compound	space group	system	method	remark	electronic DOS in a window of about ±0.2 eV centered on the Fermi energy [states/eV per atom]
Ti2CoCu	P21/m	(010) surface, 4.5 Å film	PBEsol	-	1.232
Cu$_{2}$ThSi$_{2}$	#139	(100) surface plane, 4.1 Å slab	PBEsol	doubtful	0.661